First-principles data

Within ωB97X-D3(BJ), gaseous MnCp(CO)(PF3)⁻ (doublet, anion of: carbonyl(cyclopentadienyl)(trifluorophosphine)manganese) is found to have a shortest Mn-C distance (center to ligand) of 1.759 Å, a longest Mn-C distance (center to ligand) of 2.215 Å, a Mn-P distance of 2.031 Å, a C-Mn-Cp angle of 134 degrees, a C-Mn-P angle of 90 degrees and a Cp-Mn-P angle of 136 degrees.